Computed values

Formula	Symmetry	System	Method	Remark	Result
TaNb3O8	Cmmm	Cl substituting for O (site 2 of 3), 1 in 16	GGA-PBEsol	-	density of states within about 0.4 eV of the Fermi level 0.359 states/eV per atom
ScTe	P6_3/mmc	neutral V_Te (site 2 of 2), 32 atoms per supercell	r²SCAN	-	density of states within about 0.4 eV of the Fermi level 0.731 states/eV per atom
ordered Mo0.875W0.125	Im-3m	-	GGA-PBE	-	density of states within about 0.4 eV of the Fermi level 0.642 states/eV per atom
NbWSSe3	P3m1	As substituting for S, 1 in 4	GFN1-xTB (tight binding)	-	density of states within about 0.4 eV of the Fermi level 0.641 states/eV per atom
Ba3C	P-31m	neutral Ba vacancy, 24-atom cell	GGA-PBE	-	density of states within about 0.4 eV of the Fermi level 0.895 states/eV per atom
FeMnNi2	P4/mmm	Co_Mn, 25% Co-doped	GGA-PBEsol	-	density of states within about 0.4 eV of the Fermi level 1.048 states/eV per atom; spin polarisation near the Fermi level -18.83 %; net spin moment of the cell 26.85 μB; largest spin moment on one atom 3.131 μB
Ti2CrN3	Immm	-	GGA-PBEsol	-	density of states within about 0.4 eV of the Fermi level 0.399 states/eV per atom; spin polarisation near the Fermi level -10.34 %; largest spin moment on one atom 1.766 μB
Cu3AsSe4	I-42m	-	GGA-PBE	-	density of states within about 0.4 eV of the Fermi level 0.450 states/eV per atom
Co3S4	Fd-3m	P substituting for S, 6.25% P	r²SCAN	-	density of states within about 0.4 eV of the Fermi level 0.660 states/eV per atom
omega-Zr	P6/mmm	-	GGA-PBE	-	density of states within about 0.4 eV of the Fermi level 1.080 states/eV per atom
AsIn3Sb2	P-3m1	P_As, 1 out of 4	PBE+D3(BJ)	doubtful	density of states within about 0.4 eV of the Fermi level 0.471 states/eV per atom
Hf3N6Ti2Zr	Pm	C_N (site 6 of 6), 1 out of 12	GGA-PBE	-	density of states within about 0.4 eV of the Fermi level 0.353 states/eV per atom
TaWTe4	P-6m2	Sb substituting for Te (next to 3 Ta), 25% Sb	GGA-PBEsol	doubtful: the average over energy may be far from the value at the Fermi level itself, and can even change the other way	density of states within about 0.4 eV of the Fermi level 0.450 states/eV per atom
BaSi2	I41/amd	-	RPBE	-	density of states within about 0.4 eV of the Fermi level 0.326 states/eV per atom
rhombohedral Sb	-	neutral B_i, 32 atoms per supercell	r²SCAN	-	density of states within about 0.4 eV of the Fermi level 0.332 states/eV per atom
FePtPd2Ni4	P4mm	neutral Ni vacancy (next to 4 Ni, 4 Pd and 4 Pt), 32-atom cell	GGA-PBEsol	-	density of states within about 0.4 eV of the Fermi level 1.185 states/eV per atom; spin polarisation near the Fermi level -43.06 %; net spin moment of the cell 25.38 μB; largest spin moment on one atom 2.940 μB